Calculated properties

- a-In–Ga–Zn–O with cation ratio In:Ga:Zn = 1:1:2, Ga atom (bonded to 4 O; 3.64 Å from the defect) at interstitial H (charge +1; as a hydroxyl; nearest metals In at 2.5 Å, Zn at 2.5 Å, In at 2.7 Å, In at 2.7 Å and Zn at 2.7 Å): r2SCAN (remark: not checked against measurements; a learned potential made the glass; without the cell's charged background, about 0.2 eV higher per unit of positive charge; with the core hole its sign may differ) Ga 1s binding energy shift in the initial-state approximation, relative to the Ga mean in the pristine film 0.06 eV, initial-state Ga 1s core-level binding energy shift relative to the same atom in the defect-free structure 0.06 eV
- substrate-free film of 9 cation planes cut parallel to (210) from a halite-type MgO crystal (Fm-3m), bare: r2SCAN+rVV10 (remark: not checked against measurements) surface stress σ<sub>s</sub> parallel to the 4.19 Å side of the cell (+ tensile, − compressive) 4.85 N/m, surface stress component perpendicular to the 4.19 Å axis (positive in tension) -1.91 N/m, unsigned shear surface stress along the cell's 4.19 Å side 0.00 N/m